Computed values

Within PBEsol, the solute Mn on the (0001) surface of Ru in P63/mmc (unreconstructed, with the B step (close-packed, with a triangular microfacet), on the vicinal (01-19) surface with terraces 10.5 Å wide on average, between A and B steps in turn, one Mn per 8.1 Å of step, with Mn as an adatom on the terrace, in an hcp hollow) is found to have a magnetic moment of Mn of 3.7 μB.